{"compound": "polar o-phase of Hf0.5Zr0.5O2 (Pca2₁)", "system": "(111) film, in-plane biaxial strain 0%, a single quasi-random Hf16Zr16O64 configuration", "method": "r2SCAN+rVV10", "effective coordination number of Hf": 6.8, "mean bond distance of Hf to its bonded neighbours [angstrom]": 2.133, "effective coordination number of Zr": 6.8, "mean bond distance of Zr to its bonded neighbours [angstrom]": 2.146, "effective coordination number of O": 3.4, "mean bond distance of O to its bonded neighbours [angstrom]": 2.138}
{"compound": "polar o-phase of HfO2 (Pca2₁)", "system": "(001) film, -1% epitaxial strain", "method": "r2SCAN+rVV10", "effective coordination number of Hf": 6.8, "mean bond distance of Hf to its bonded neighbours [angstrom]": 2.124, "effective coordination number of O": 3.4, "mean bond distance of O to its bonded neighbours [angstrom]": 2.122}